| crystal | space group | functional | remark | hole eff. mass (directional harmonic avg.) [mₑ] |
|---|---|---|---|---|
| Sr₂RbCsCl₆ | No. 38 | mBJ | doubtful | 3.073 |